Ca6Pt5Ag, thin (010)-oriented layer, ~7 Å thick ({110} of the parent cubic lattice), outermost Ca replaced by Mg by r2SCAN (remark: doubtful) → density of states within about 0.2 eV of the Fermi level 0.339 states/eV per atom